DFT results

According to HSE06, AuCu2Al3 intermetallic (P4/mmm) has a density of states within about 0.2 eV of the Fermi level of 0.144 states/eV per atom. According to rSCAN, MnNi6In intermetallic (P4/mmm) has a density of states within about 0.2 eV of the Fermi level of 0.589 states/eV per atom, a spin polarisation near the Fermi level of -31.50 % and a largest spin moment on one atom of 3.606 μB. At the r2SCAN level, Ga5N2PSb2 (R3m) shows a density of states within about 0.2 eV of the Fermi level of 0.130 states/eV per atom. According to r2SCAN, V2Al intermetallic (Cmcm) has a density of states within about 0.2 eV of the Fermi level of 0.813 states/eV per atom. According to r2SCAN, MoSnSe3Te (Pm) has a density of states within about 0.2 eV of the Fermi level of 0.524 states/eV per atom. At the r2SCAN level, titanium telluride (Ti5Te4) (I4/m) shows a density of states within about 0.2 eV of the Fermi level of 0.725 states/eV per atom. According to rev-vdW-DF2, NbPd2Au (R-3m) has a density of states within about 0.2 eV of the Fermi level of 0.751 states/eV per atom and a mean Fermi velocity of 5.170 10⁵ m/s. According to r2SCAN, β-MoB (Cmcm) (remark: doubtful: the k-mesh, or the interpolation on it, may be too coarse) has a density of states within about 0.2 eV of the Fermi level of 0.429 states/eV per atom and a mean Fermi velocity of 5.949 10⁵ m/s. According to vdW-DF3-opt1, Ti5WRu4 intermetallic (P4/mmm) has a density of states within about 0.2 eV of the Fermi level of 0.482 states/eV per atom. At the PBEsol level, yttrium zirconium nitride (Y4ZrN5) (I4/m) shows a density of states within about 0.2 eV of the Fermi level of 0.143 states/eV per atom, a shear modulus (Hill average) of 140.8 GPa, a Young's modulus (Hill average) of 338.8 GPa, an elastic constant C11 of 387.1 GPa, an elastic constant C12 of 95.61 GPa and an elastic constant C13 of 87.20 GPa. At the WC level, YMn2Sn2 (I4/mmm) (remark: not the ground state) shows a density of states within about 0.2 eV of the Fermi level of 0.892 states/eV per atom, a spin polarisation near the Fermi level of -53.88 % and a largest spin moment on one atom of 3.597 μB. At the MS-PBEl level, MgHf2Pt4Zn (R-3m) shows a density of states within about 0.2 eV of the Fermi level of 0.479 states/eV per atom. According to HSE06, Co4PdCu (P-6) (+1.6% uniaxial strain along [11-20], other dimensions held) (remark: doubtful: the cells may be in different spin or electronic states, so their differences needn't come from the stated change) has a density of states within about 0.2 eV of the Fermi level of 0.390 states/eV per atom, a spin polarisation near the Fermi level of -31.00 % and a largest spin moment on one atom of 2.219 μB. At the HSE06 level, copper tin antimonide (Cu2SnSb) (P-6m2) shows a density of states within about 0.2 eV of the Fermi level of 0.304 states/eV per atom. According to LDA, GaAuSTe (R3m) has a density of states within about 0.2 eV of the Fermi level of 0.245 states/eV per atom and a mean Fermi velocity of 3.733 10⁵ m/s. According to GFN1-xTB (tight binding), Ge3Si4C3 (R3m) (external pressure of 1.5 GPa) has a density of states within about 0.2 eV of the Fermi level of 0.118 states/eV per atom. According to PBEsol, MnRu2PtNi4 intermetallic (P4/mmm) (lattice parameters set to MnFe2PtNi4 values) has a density of states within about 0.2 eV of the Fermi level of 1.410 states/eV per atom, a spin polarisation near the Fermi level of 14.38 %, a largest spin moment on one atom of 2.280 μB, a magnetocrystalline anisotropy (positive for an easy axis) of 0.123 meV/atom, a magnetocrystalline anisotropy per volume (positive for an easy axis) of 1.726 MJ/m³ and an orbital moment of the most magnetic element of 0.034 μB. At the WC level, CoNi2Pd intermetallic (P4/mmm) (+2% biaxial strain in (001), no Poisson relaxation) shows a density of states within about 0.2 eV of the Fermi level of 1.145 states/eV per atom, a mean Fermi velocity of 3.021 10⁵ m/s, a spin polarisation near the Fermi level of -68.29 % and a largest spin moment on one atom of 1.900 μB. According to HSE06, TiNiCu2 intermetallic (P21/m) has a density of states within about 0.2 eV of the Fermi level of 0.308 states/eV per atom. According to optB88-vdW, YNi4InAl2 intermetallic (R-3m) has a density of states within about 0.2 eV of the Fermi level of 0.582 states/eV per atom. According to HSE06, Sr4CuAg3Zn2 (Cm) has a density of states within about 0.2 eV of the Fermi level of 0.455 states/eV per atom. According to PBEsol, In4NPBi2 (P3m1) (external pressure of 2 GPa) (remark: doubtful) has a density of states within about 0.2 eV of the Fermi level of 0.446 states/eV per atom. According to HSE12s, Ti2Co3Al intermetallic (P4/mmm) ((001) in-plane biaxial strain of -2.25%) (remark: doubtful) has a density of states within about 0.2 eV of the Fermi level of 0.352 states/eV per atom, a spin polarisation near the Fermi level of 32.83 % and a largest spin moment on one atom of 1.778 μB. According to LDA, Nb3TaTi4 intermetallic (P4/mmm) has a density of states within about 0.2 eV of the Fermi level of 1.946 states/eV per atom.